Computed values

platinum (Pt) (Fm3̄m, #225), suspended (110)-oriented film, 0.69 nm in thickness,, 5 monolayers by RPBE on rescaled PBEsol geometries => density of states at the Fermi level 2.37 states/(eV atom)
bare TiN(100), 1,3-dimethylimidazol-2-ylidene adsorbed, 1.16 nm² cell by rev-vdW-DF2//r²SCAN+rVV10 (remark: not checked against measurements) => molecular adsorption energy (negative if bound) -1.41 eV
H transfer to the surface, AlH₂(CH₃CH(CH₃)O)* → AlH(CH₃CH(CH₃)O)* + H*, on Al-terminated Al₃Ti(110) by harmonic transition-state theory on rev-vdW-DF2 (remark: this method missed its lab check on barriers) => log10 of the forward rate constant in s⁻¹ (200 °C) 9.8, log10 of the forward rate constant in s⁻¹ (300 °C) 10.4, log10 of the forward rate constant in s⁻¹ (400 °C) 10.9, log10 of the backward rate constant in s⁻¹ (300 °C, per site at unit coverages) 10.4, log10 of the reaction probability per collision from the gas (300 °C) 0.0
pseudomorphic Au/Mo(100), 2 atomic layers by r²SCAN+rVV10 (remark: the slab's magnetism may be an artefact) => work function 4.91 eV, shortest distance from the first layer to substrate Mo 2.85 Å, Bader charge per atom of the first layer -0.40 e, magnitude of the top layer's Hirshfeld spin moment per atom 0.00 μB, top layer's d-band centre relative to the Fermi level -3.52 eV
adsorbate-free Ru(0001), reaction WF4* → WF3* + F* (further dissociation; following WF6 → WF5* + F* and then WF5* → WF4* + F*; the grafted W is bonded to three Ru of the surface), 1.01 nm² slab cell by transition-state theory on rev-vdW-DF2//r²SCAN+rVV10 (remark: not checked against measurements) => log10 of the rate constant of crossing the barrier in s⁻¹ (100 °C) -1.2, log10 of the rate constant of crossing the barrier in s⁻¹ (200 °C) 1.8, log10 of the rate constant of crossing the barrier in s⁻¹ (300 °C) 3.8, log10 of the rate constant of crossing the barrier in s⁻¹ (400 °C) 5.2
the gas-phase dissociative ionization e⁻ + GaH(OEt) → Ga(OEt)⁺ + H + 2 e⁻ by ωB97M-V//ωB97X-D3(BJ) (remark: not checked against measurements) => thermochemical threshold energy at 0 K 9.79 eV
reaction Rh(acac)(cod)* + O* → Rh(cyclo[CH2CH2CHCHCH2CHCHCH])(acac)* + OH* on Rh(111), acac: acetylacetonate, cod: 1,5-cyclooctadiene by harmonic transition-state theory on optB88-vdW//rev-vdW-DF2 (remark: the same calculation in rev-vdW-DF2 missed its lab check on barriers) => log10 of the forward rate constant in s⁻¹ (200 °C, per site at unit coverages) -4.3, log10 of the forward rate constant in s⁻¹ (300 °C, per site at unit coverages) -1.2, log10 of the forward rate constant in s⁻¹ (400 °C, per site at unit coverages) 0.9, log10 of the backward rate constant in s⁻¹ (300 °C, per site at unit coverages) -1.1
gaseous MoO2(acac), name: (acetylacetonato)dioxomolybdenum by ωB97M-V//ωB97X-D3(BJ) (remark: not checked against measurements; a ground state's spin is unsure) => adiabatic electron affinity 1.30 eV, anion vertical detachment energy 1.60 eV
charge-compensated Mg-doped tetragonal HfO₂ (P42/nmc) with Mg on 3.12% of cation sites and vacancies on 1.56% of O sites, epitaxial constraint: polar phase (111), biaxial strain -2%, orientation of lowest energy for this phase, 1 SQS, Hf₃₁MgO₆₃ by PBEsol (remark: the same calculation in r2SCAN+rVV10 missed its lab check; the tetragonal cell is distorted, and is tetragonal only on average; linear only in small fields) => mean static permittivity (at fixed strain) 37.5, static permittivity normal to the film (at fixed strain, with its fourfold axis at about 55° to the film's normal) 39.8, lowest principal static permittivity (at fixed strain) 19.4, middle principal static permittivity (at fixed strain) 44.5, highest principal static permittivity (at fixed strain) 48.6
S + V system (two neutral atoms in free space), lowest state found, impact parameter b = 0, vs. E_cm by scalar-relativistic LDA (remark: not checked against measurements) => distance of closest approach (at 1000 eV) 0.4588 Å, distance of closest approach (at 3000 eV) 0.3013 Å
a free-standing (110) film of 16 cation layers cut from zinc blende (F-43m) AlN, indexed on a 4.4 × 4.4 × 4.4 Å cell, bare by r²SCAN+rVV10 (remark: not checked against measurements) => surface energy (mean of both faces) 2.7 J/m², energy relative to the bulk wurtzite (P63mc) phase 336.3 meV per cation, energy of the crystal that it was cut from relative to the bulk wurtzite (P63mc) phase 47.6 meV per cation, magnitude of the difference between its faces' vacuum levels 0.00 eV
C₂H₆ on a free-standing MoS₂ monolayer, adsorbed as the whole molecule, 0.72 per square nanometre by r²SCAN+rVV10 => net Bader charge on the adsorbate -0.01 e, vacuum level shift on adsorption -0.04 eV
gallium nitride (GaN), point defect Nb_Ga, overall spin moment 1 μB when the defect charge is +1, 2 μB when it is 0 by HSE06 => transition level above valence band (+1/0) 3.04 eV, transition level below conduction band (+1/0) 0.17 eV
the reactant complex of the gas-phase reaction HfCpCl3 + SiF(OH)(OSiH3)2 → Hf(OSiF(OSiH3)2)CpCl2 + HCl, singlet; second reactant: a molecular model of a silanol beside a fluoride; surface modeled: silica by ωB97M-V//ωB97X-D3(BJ) (remark: not checked against measurements) => enthalpy at 298 K relative to the separated reactants -60.5 kJ/mol
amorphous multicomponent oxide with In, Ga and Zn cations in a mole ratio of 4:2:3, O atom (bonded to 2 In and 2 Zn at 1.98 to 2.22 Å), non-defective cell, melt-quench realization 4 by LAK on r²SCAN geometries (remark: such values missed their lab check; a learned potential made the glass) => quadrupole coupling C_Q of ¹⁷O -2.78 MHz
one Mn atom on free-standing monolayer 1T-PtSe2 with one Se vacancy in the upper face, where it lands from above by r²SCAN+rVV10 (remark: this method missed its lab check) => height above the sheet's mid-plane 1.21 Å
Si(100)-(2×1) slab fully F-capped at the dimers, one F per dimer atom, etch step F(g) → F (on its neighbour Si), with the surface's Si-Si parted (the first reaction of F• near the Si-Si back bond of (*Si)2(*SiF)SiF), lateral cell area of 1.18 nm² by r²SCAN+rVV10 (remark: not checked against measurements) => reaction energy (from the separated reactants to the product) -3.38 eV
gaseous CuCl(OH2), name: aquachlorocopper by binary-encounter-Bethe (BEB) theory on Hartree-Fock orbitals with an ωB97M-V threshold (remark: not checked against measurements; its ionization threshold is unsure; Hartree-Fock's electronic state may differ from DFT's) => peak total electron-impact ionization cross section 9.04 Å², electron energy at the peak of the ionization cross section 88 eV
Cl₂ adsorbed at the bare (100) face of cubic TaN, distorted, coverage 0.65 per nm², reacted: split into 2 × Cl (on Ta), 1 Cl-Cl bond opened by vdW-DF2 (remark: the same calculation in r2SCAN+rVV10 missed its lab check; the clean slab has a lower form in this method; the thin slab distorts; the surface is metastable, as it has a lower form) => reactive adsorption energy from the gas (negative if exothermic) -6.47 eV
N on O's site in amorphous In-Zn oxide (In:Zn = 1:1), at an O site originally bonded to Zn at 1.96 Å, In at 2.02 Å, In at 2.14 Å by DD-PBE0 (remark: a learned potential made the glass; not checked against measurements, and a related check on crystals missed; one site in one model) => reaction energy of filling the O vacancy (negative if favourable) (from ½N2, charge 0 when empty and -1 when filled, Fermi level at the conduction band minimum) 1.10 eV, reaction energy of filling the O vacancy (negative if favourable) (from ½N2, charge +2 when empty and -1 when filled, Fermi level at the conduction band minimum) 0.74 eV
Cu (Fm-3m), cleavage through a sheet of Ge on Cu sites in the (111) plane, 4.52 Ge per nm² or 1 per 4 primitive cells of the plane, neutral cell, cut between atomic planes 2.06 Å apart by r²SCAN => traction (at a rigid opening of 0.25 Å) 16.1 GPa, traction (at a rigid opening of 0.45 Å) 18.6 GPa, traction (at a rigid opening of 0.65 Å) 17.5 GPa, traction (at a rigid opening of 0.9 Å) 14.4 GPa, traction (at a rigid opening of 1.4 Å) 8.41 GPa, traction (at a rigid opening of 2.2 Å) 2.76 GPa
monoclinic (P21/c) HfO2 with Ce on 6.25% of the cation sites, clamped to the polar phase's (001) plane at +2% biaxial strain, in its own lowest orientation, one quasi-random Hf30Ce2O64 cell by LDA (remark: not checked against measurements) => mean static permittivity (at fixed strain) 18.2, static permittivity normal to the film (at fixed strain, with its long axis in the film's plane and its twofold axis in the film's plane) 20.9, mean optical permittivity 5.11, lowest principal static permittivity (at fixed strain) 15.4, middle principal static permittivity (at fixed strain) 18.4, highest principal static permittivity (at fixed strain) 20.9
gaseous Ru(dmbd)(CO), name: carbonyl(2,3-dimethylbutadiene)ruthenium by ωB97M-V//ωB97X-D3(BJ) (remark: not checked against measurements) => vertical ionization energy 7.29 eV, adiabatic ionization energy 6.62 eV, vertical electron affinity 0.37 eV, adiabatic electron affinity 0.70 eV, anion vertical detachment energy 0.92 eV
ScZn₂ intermetallic (P6₃/mmc, #194) by RPBE//rev-vdW-DF2 (remark: not checked against measurements) => formation energy -0.3 eV per atom
zinc orthostannate (Zn₂SnO₄) (P4₁22, #91), point defect Bi_Zn, 4c Wyckoff site, 4 O neighbors, mean distance 1.99 Å by DD-RSH-CAM => emission width at 300 K (electron capture at charge +2) 0.64 eV
ordered Hf₀.₅Zr₀.₅O₂ (P2₁, #4), point defect C_Hf, alloy with ordered site occupancies by DD-RSH-CAM => transition level above valence band (0/-2) 5.06 eV, transition level below conduction band (0/-2) 1.68 eV
Be + Fe system (two neutral atoms in free space), lowest state found, impact parameter b = 0, vs. E_cm by scalar-relativistic MP2 (remark: not checked against measurements; less sure, as one determinant describes the pair poorly) => distance of closest approach (at 3 eV) 1.338 Å
gas-phase reaction TeH(nPr) → TeH2 + propene by ωB97M-V//PBE0-D3(BJ) (remark: not checked against measurements) => reaction enthalpy at 298 K 81.6 kJ/mol, Gibbs energy of reaction at 298 K and 1 bar 37 kJ/mol, Gibbs energy of reaction at 500 K and 1 bar 6 kJ/mol, Gibbs energy of reaction at 700 K and 1 bar -25 kJ/mol
wurtzite-structure Al₀.₇₅Sc₀.₂₅N with 8.33% of its cation sites occupied by B, (0001) growth plane, +1% biaxial strain, disorder represented by a single quasi-random Al₃₂Sc₁₂B₄N₄₈ supercell by LDA (remark: not checked against measurements) => lattice constant a 3.218 Å, lattice constant c 4.844 Å
N on O's site in amorphous In-Zn oxide (In:Zn = 1:2), at an O site originally bonded to In at 2.11 Å, In at 2.13 Å, In at 2.26 Å, In at 2.32 Å by HISS (remark: a learned potential made the glass; not checked against measurements, and a related check on crystals missed; a single hole may be bound too weakly; one site in one model) => transition level below conduction band (0/-1) 1.67 eV, transition level above valence band (0/-1) 1.27 eV
added Ru atom in a-Hf₄₁Si₁₁N₄₈, optimized from starting points in the largest free-volume pockets, avg. over sites by RPBE on r²SCAN geometries (remark: not checked against measurements; a learned potential made the glass) => solution energy (against bulk Ru) 0.03 eV
aqueous ligand substitution [PtCl₂(H₂O)₂] + Cl⁻ → [PtCl₃(H₂O)]⁻ + H₂O by PBE0-D3(BJ)/SMD//B3LYP-D4 with no outer waters (remark: the same calculation in ωB97M-V/SMD missed its lab check; the method's mean absolute error on like measurements is 8.8 log units) => log10 of the binding constant at 25 °C 11.9